First-principles data

crystal; space group; theory; result
Cs2TlFeF6; Fm-3m; r2SCAN+U; "centroid of the Cs-projected phonon DOS 54 1/cm; centroid of the Tl-projected phonon DOS 60 1/cm; centroid of the Fe-projected phonon DOS 279 1/cm; centroid of the F-projected phonon DOS 221 1/cm"
Ba6PdS5; C2/m; r2SCAN+rVV10; "centroid of the Ba-projected phonon DOS 86 1/cm; centroid of the Pd-projected phonon DOS 69 1/cm; centroid of the S-projected phonon DOS 175 1/cm"
BaZn2Si2O7; Cmcm; r2SCAN; "centroid of the Ba-projected phonon DOS 91 1/cm; centroid of the Zn-projected phonon DOS 187 1/cm; centroid of the Si-projected phonon DOS 587 1/cm; centroid of the O-projected phonon DOS 486 1/cm"
BaHfN2; P4/nmm; r2SCAN; "centroid of the Ba-projected phonon DOS 92 1/cm; centroid of the Hf-projected phonon DOS 168 1/cm; centroid of the N-projected phonon DOS 439 1/cm"